Computed values

We ran rev-vdW-DF2 on the elementary step Al(C$_2$H$_5$)Br* → AlBr* + C$_2$H$_5$* on Al-terminated γ-phase TiAl(110) and found that its d(Al–C) at the transition state for the bond being cleaved is 2.61 Å, its imaginary frequency of the transition state (magnitude, rigid slab) is 54 cm⁻¹, its net Bader charge of the adsorbate at the transition state is -0.97 e and its ZPE correction to the forward barrier is -0.02 eV.
When the reaction Al(CH3)(Cp)* → Al(CH3)* + (Cp)* on Al/Rh-terminated RhAl(110) is calculated with rev-vdW-DF2, the d(Al–C) at the transition state for the bond being cleaved is 2.77 Å, the imaginary frequency of the transition state (magnitude, rigid slab) is 131 cm⁻¹, the net Bader charge of the adsorbate at the transition state is 0.54 e and the ZPE correction to the forward barrier is -0.01 eV.
When the step in which adsorbed Al(CH$_3$)$_2$Cl$_2$ and adsorbed CoCl react to give adsorbed Al(CH$_3$)Cl$_2$ and adsorbed Co(CH$_3$)Cl on Al/Co-terminated CoAl(110) is calculated with rev-vdW-DF2 (remark: further bonds break past the saddle), the d(Al–C) at the transition state for the bond being cleaved is 2.29 Å, the d(C–Co) at the transition state for the incipient bond is 2.09 Å, the imaginary frequency of the transition state (magnitude, rigid slab) is 471 cm⁻¹, the net Bader charge of the adsorbate at the transition state is -1.03 e and the ZPE correction to the forward barrier is -0.04 eV.
When Al(CH$_3$CH(CH$_2$)CH$_3$)Br$_2$* → AlBr$_2$* + CH$_3$CH(CH$_2$)CH$_3$* on the Al-terminated Al$_3$Ta(110) surface is calculated with rev-vdW-DF2, the d(Al–C) at the transition state for the bond being cleaved is 2.68 Å, the imaginary frequency of the transition state (magnitude, rigid slab) is 86 cm⁻¹, the net Bader charge of the adsorbate at the transition state is -1.09 e and the ZPE correction to the forward barrier is 0.00 eV.
We ran rev-vdW-DF2 on the step in which adsorbed Al(CH$_3$)$_3$I and adsorbed ScI$_2$ react to give adsorbed Al(CH$_3$)$_2$I and adsorbed Sc(CH$_3$)I$_2$ on Al/Sc-terminated Al$_3$Sc(111) (remark: the saddle is only one stage's, and another may be higher; DFT didn't follow the whole path) and found that its d(Al–C) at the transition state for the bond being cleaved is 3.22 Å, its d(C–Sc) at the transition state for the incipient bond is 2.28 Å, its imaginary frequency of the transition state (magnitude, rigid slab) is 64 cm⁻¹, its net Bader charge of the adsorbate at the transition state is -0.53 e and its ZPE correction to the forward barrier is -0.04 eV.
We ran rev-vdW-DF2 on the reaction Al(CH3)3* → Al(CH3)2* + CH3* on Al-terminated θ-CuAl2(001) precovered with 1.6 dmap per nm² (1.83 nm² cell, dmap: 1-dimethylamino-2-propoxide) (remark: the layer rearranges into a higher form than its reference, and a lower one may exist) and found that its d(Al–C) at the transition state for the bond being cleaved is 2.49 Å, its imaginary frequency of the transition state (magnitude, rigid slab) is 67 cm⁻¹, its net Bader charge of the adsorbate at the transition state is -0.44 e and its ZPE correction to the forward barrier is -0.02 eV.
We ran rev-vdW-DF2 on the reaction Al(CH3CH(CH2)CH3)3* → Al(CH3CH(CH2)CH3)2* + CH3CH(CH2)CH3* on Al/Ni-terminated NiAl(110) precovered with 12.2 Al per nm² (surface cell area 1.64 nm²) and found that its d(Al–C) at the transition state for the bond being cleaved is 2.70 Å, its imaginary frequency of the transition state (magnitude, rigid slab) is 60 cm⁻¹, its net Bader charge of the adsorbate at the transition state is -0.54 e and its ZPE correction to the forward barrier is -0.02 eV.
We ran rev-vdW-DF2 on the reaction Al(CH3CH(CH2)CH3)(Cp)* → Al(CH3CH(CH2)CH3)* + (Cp)* on Al-terminated RuAl(100) and found that its d(Al–C) at the transition state for the bond being cleaved is 2.83 Å, its imaginary frequency of the transition state (magnitude, rigid slab) is 172 cm⁻¹, its net Bader charge of the adsorbate at the transition state is -0.93 e and its ZPE correction to the forward barrier is -0.02 eV.
We ran rev-vdW-DF2 on the reaction AlCpCl2* → AlCl2* + (Cp)* on Al-terminated Al3Ti(110) (remark: the saddle has no imaginary mode on a rigid slab) and found that its d(Al–C) at the transition state for the bond being cleaved is 2.36 Å, its net Bader charge of the adsorbate at the transition state is -1.28 e and its ZPE correction to the forward barrier is -0.03 eV.
When Al(CH3)Cl2(ads) → AlCl2(ads) + CH3(ads) on Cu(111) is calculated with rev-vdW-DF2, the d(Al–C) at the transition state for the bond being cleaved is 2.71 Å, the imaginary frequency of the transition state (magnitude, rigid slab) is 96 cm⁻¹, the net Bader charge of the adsorbate at the transition state is 0.16 e and the ZPE correction to the forward barrier is -0.03 eV.
When the reaction Al(CH3)2(Cp)* → Al(CH3)2* + (Cp)* on Al/Ir-terminated IrAl(110) is calculated with rev-vdW-DF2, the d(Al–C) at the transition state for the bond being cleaved is 2.69 Å, the imaginary frequency of the transition state (magnitude, rigid slab) is 116 cm⁻¹, the net Bader charge of the adsorbate at the transition state is 0.50 e and the ZPE correction to the forward barrier is -0.02 eV.
We ran rev-vdW-DF2 on the reaction Al(CH3)* + H* → Al* + CH4* on Mo(321) (remark: a lower path, on which other bonds change too, may exist) and found that its d(Al–C) at the transition state for the bond being cleaved is 2.18 Å, its d(C–H) at the transition state for the incipient bond is 1.49 Å, its imaginary frequency of the transition state (magnitude, rigid slab) is 1386 cm⁻¹, its net Bader charge of the adsorbate at the transition state is 0.42 e and its ZPE correction to the forward barrier is -0.04 eV.
When the dissociation step Al(CH$_3$)(a) → Al(a) + CH$_3$(a) on nickel (111) is calculated with rev-vdW-DF2, the d(Al–C) at the transition state for the bond being cleaved is 2.55 Å, the imaginary frequency of the transition state (magnitude, rigid slab) is 96 cm⁻¹, the net Bader charge of the adsorbate at the transition state is 0.82 e and the ZPE correction to the forward barrier is -0.04 eV.